Computed values

Crystal	Space group	Theory	Result
Re2O4Cl5	P1	r2SCAN+rVV10	Re-projected ⟨ωph⟩ 167 cm-1; O-projected ⟨ωph⟩ 472 cm-1; Cl-projected ⟨ωph⟩ 193 cm-1
CsI2Br	Pnma	r2SCAN+rVV10	Cs-projected ⟨ωph⟩ 54 cm-1; I-projected ⟨ωph⟩ 74 cm-1; Br-projected ⟨ωph⟩ 82 cm-1
ZnInCrS4	Imma	DFT-r2SCAN	Zn-projected ⟨ωph⟩ 139 cm-1; In-projected ⟨ωph⟩ 126 cm-1; Cr-projected ⟨ωph⟩ 224 cm-1; S-projected ⟨ωph⟩ 263 cm-1
Rb2LiNiCl6 (rubidium lithium nickel chloride)	P-3m1	r2SCAN+U+rVV10	Rb-projected ⟨ωph⟩ 65 cm-1; Li-projected ⟨ωph⟩ 272 cm-1; Ni-projected ⟨ωph⟩ 202 cm-1; Cl-projected ⟨ωph⟩ 147 cm-1